formula	case	method	remark	result
OH-terminated amorphous SiO₂ (4.1 OH/nm²)	reaction O-H* + O-HfI3* → (O)2HfI2* + HI (later ligand exchange; following O-H* + HfI4 → O-HfI3* + HI; the grafted Hf is bonded to one O and one OH of the surface), slab model with a 1.45 nm² lateral cell	transition-state theory on rev-vdW-DF2//r²SCAN+rVV10	r2SCAN+rVV10 missed its lab check on barriers; one patch of a glass that a learned potential made; the products lie above the transition state	log10(k/s⁻¹) at 100 °C 8.2; log10(k/s⁻¹) at 200 °C 9.3; log10(k/s⁻¹) at 300 °C 10.0; log10(k/s⁻¹) at 400 °C 10.5
clean Si₀.₅Ge₀.₅(001)-(2×1) surface, pseudomorphically strained to Si (−2.0% strain)	reaction Si2H6(g) → Si2H5* + H* (dissociative adsorption) at the two atoms of one dimer (bare Ge and bare Ge), slab model with a 2.36 nm² lateral cell	transition-state theory on HSE06-D3(BJ)//r²SCAN+rVV10	r2SCAN+rVV10 missed its lab check on barriers; one random arrangement of the alloy	log10 of the rate coefficient in s⁻¹ for crossing the barrier out of the adsorbed state at 800 °C 8.9; log10 of the rate coefficient in s⁻¹ for crossing the barrier out of the adsorbed state at 1000 °C 9.3
clean AlN(000-1)-2×2 with Al adatoms	reaction NH3(g) → NH2* + H* (dissociative adsorption; NH2 goes to the Al adatom and H to the N rest atom) at an adatom and the nearest rest atom (bare Al and bare N), 1.00 nm² cell	transition-state theory on ωB97M-V//r²SCAN+rVV10	r2SCAN+rVV10 missed its lab check on barriers	log10 of the rate coefficient in s⁻¹ for crossing the barrier out of the adsorbed state at 1100 °C 10.2; log10 of the rate coefficient in s⁻¹ for crossing the barrier out of the adsorbed state at 1350 °C 10.5; log10 of the rate coefficient in s⁻¹ for crossing the barrier out of the adsorbed state at 1600 °C 10.6
amorphous Al₂O₃ with an areal fluorine density of 7.2 atoms/nm²	etch step HF(g) → F (on 1 Al) + H (on 1 O) (HF splitting its H-F bond, starting over Al and O), simulation box with 1.11 nm² in-plane area	transition-state theory on HSE06-D3(BJ)//r²SCAN+rVV10	not checked against measurements; one patch of a glass that a learned potential made; the surface is metastable, as it has a lower form	common logarithm of the rate coefficient in s⁻¹ for crossing the barrier from the adsorbed state at 25 °C 6.1; common logarithm of the rate coefficient in s⁻¹ for crossing the barrier from the adsorbed state at 250 °C 9.1; common logarithm of the rate coefficient in s⁻¹ for crossing the barrier from the adsorbed state at 600 °C 10.7
Si(001)-(2×1):H	reaction H* + H* → H2(g) (recombinative desorption; both atoms leave one Si atom) with both atoms from the first of two neighbouring top atoms that aren't dimerised (SiH-H and GeH-H), slab model with a 2.36 nm² lateral cell	transition-state theory on RPBE//r²SCAN+rVV10	r2SCAN+rVV10 missed its lab check on barriers	log10(k/s⁻¹) at 400 °C 0.0; log10(k/s⁻¹) at 600 °C 3.1; log10(k/s⁻¹) at 800 °C 5.1; log10(k/s⁻¹) at 1000 °C 6.4
aminated monoclinic HfO2(001), with 3.8 bridging NH2 and 3.8 bridging OH per nm²	etch step *Hf + *OH + HF(g) + H2O(g) → *Hf-F + H2O(g) + H2O(g) (HF turning OH into H2O, with H2O as the proton's relay), 1.06 nm² cell	transition-state theory on HSE06-D3(BJ)//r²SCAN+rVV10	not checked against measurements; a barrierless path may exist; the products lie above the transition state; the surface is metastable, as it has a lower form	log10 of the unimolecular rate constant in s⁻¹ at 25 °C, adsorbed state to transition state 11.7; log10 of the unimolecular rate constant in s⁻¹ at 250 °C, adsorbed state to transition state 11.9; log10 of the unimolecular rate constant in s⁻¹ at 600 °C, adsorbed state to transition state 12.0
amorphous Si3N4 with 4.3 NH2 and 4.3 NH per nm²	etch step (*N)2(*NH)SiF + HF(g) + H2O(g) → (*N)(*NH)SiF2 + *NH + H2O(g) (HF breaking the Si-N back bond (to *N), with H2O as the proton's relay), at the Si that starts bonded to F at 1.61, N at 1.70, N at 1.78 and N at 1.82 Å, whose 1.78 Å bond breaks, 1.16 nm² cell	transition-state theory on HSE06-D3(BJ)//r²SCAN+rVV10	r2SCAN+rVV10 missed its lab check on barriers; a lower path may exist; its edge-sharing tetrahedra may be unusually reactive; one patch of a glass that a learned potential made; one site of one small amorphous model; the surface is metastable, as it has a lower form	common logarithm of the rate coefficient in s⁻¹ for crossing the barrier from the adsorbed state at 25 °C -15.1; common logarithm of the rate coefficient in s⁻¹ for crossing the barrier from the adsorbed state at 250 °C -3.7; common logarithm of the rate coefficient in s⁻¹ for crossing the barrier from the adsorbed state at 600 °C 2.4
hydroxylated wurtzite ZnO(0001), with 5.6 bridging OH per nm²	reaction O-H* + ZnEt2 → O-ZnEt* + C2H6 (first ligand exchange), 1.08 nm² cell	transition-state theory on RPBE//r²SCAN+rVV10	r2SCAN+rVV10 missed its lab check on barriers; a barrierless path may exist; a higher saddle may lie on the way; the polar slab has an unscreened field	log10 k_int (k_int in s⁻¹, from an intermediate) at 100 °C 3.3; log10 k_int (k_int in s⁻¹, from an intermediate) at 200 °C 5.2; log10 k_int (k_int in s⁻¹, from an intermediate) at 300 °C 6.4; log10 k_int (k_int in s⁻¹, from an intermediate) at 400 °C 7.3